DFT results

| Compound | Symmetry | System | Functional | Result |
|---|---|---|---|---|
| AlAs (aluminium arsenide) | P4₂/mnm | - | GFN1-xTB (tight binding) | lowest zone-centre optic mode frequency (negative when imaginary) -27.91 cm-1 |
| wolframite-type magnesium wolframate | - | -2% biaxial strain in the (001) plane | HSE06 | lowest zone-centre optic mode frequency (negative when imaginary) 100.8 cm-1 |
| Ca2SnTe3 | Immm | +2% uniaxial strain along [010], other dimensions held | PBEsol | lowest zone-centre optic mode frequency (negative when imaginary) 30.01 cm-1 |
| scheelite-type scandium orthovanadate | - | - | PBEsol | lowest zone-centre optic mode frequency (negative when imaginary) 173.8 cm-1; mean electronic dielectric constant ε∞ 6.139; mean long-wavelength refractive index 2.478; linear birefringence (e-ray index minus o-ray index) -0.174 |
| Rb₄SSe | P4/mmm | +1% biaxial strain in the (001) plane | vdW-DF-cx | lowest zone-centre optic mode frequency (negative when imaginary) 48.38 cm-1 |
| AuFeF₆ | R-3 | +1.6% biaxial strain in the (10-10) plane | PBEsol | lowest zone-centre optic mode frequency (negative when imaginary) 61.45 cm-1 |
| Hf3N4 | Pnma | - | PET-MAD-S 1.6+D3(BJ) (machine-learned potential) | lowest zone-centre optic mode frequency (negative when imaginary) 47.69 cm-1 |
| Bi₂RbTlS₄ | C2 | on the lattice of CsRbBi2S4 | PBEsol | lowest zone-centre optic mode frequency (negative when imaginary) -42.64 cm-1 |